r2SCAN meta-GGA run on ScHf3N2 (P-3m1) finished: volumetric mass density = 10.81 g cm⁻³, energy relative to competing phases = 96 meV/atom, cohesive energy (E_coh) = 6.83 eV/atom, electronic density of states at the Fermi level N(EF) = 0.79 per eV per atom
r2SCAN+rVV10 run on NaSbI4 (C2/m) finished: volumetric mass density = 4.67 g cm⁻³, energy relative to competing phases = 24 meV/atom, cohesive energy (E_coh) = 2.33 eV/atom
r2SCAN+rVV10 run on CuIn2AsTe2 (Imm2) finished: volumetric mass density = 5.87 g cm⁻³, energy relative to competing phases = 58 meV/atom, cohesive energy (E_coh) = 3.20 eV/atom
r2SCAN+rVV10 run on Ce2CoSb4 (P-4m2) finished: volumetric mass density = 7.48 g cm⁻³, energy relative to competing phases = 40 meV/atom, cohesive energy (E_coh) = 4.35 eV/atom, electronic density of states at the Fermi level N(EF) = 0.76 per eV per atom
r2SCAN meta-GGA run on HfZr2Pt9 (P4/mmm) finished: volumetric mass density = 18.07 g cm⁻³, energy relative to competing phases = 11 meV/atom, cohesive energy (E_coh) = 6.86 eV/atom, electronic density of states at the Fermi level N(EF) = 0.08 per eV per atom
r2SCAN meta-GGA run on lisitsynite (KSi2BO6) finished: volumetric mass density = 2.74 g cm⁻³, energy relative to competing phases = -36 meV/atom, cohesive energy (E_coh) = 6.19 eV/atom
r2SCAN+rVV10 run on Zr5N6 (C2/m) finished: volumetric mass density = 6.37 g cm⁻³, energy relative to competing phases = 32 meV/atom, cohesive energy (E_coh) = 7.24 eV/atom, electronic density of states at the Fermi level N(EF) = 0.24 per eV per atom
r2SCAN meta-GGA run on GaIrO4 (I41md) finished: volumetric mass density = 8.75 g cm⁻³, energy relative to competing phases = -6 meV/atom, cohesive energy (E_coh) = 4.91 eV/atom, electronic density of states at the Fermi level N(EF) = 0.13 per eV per atom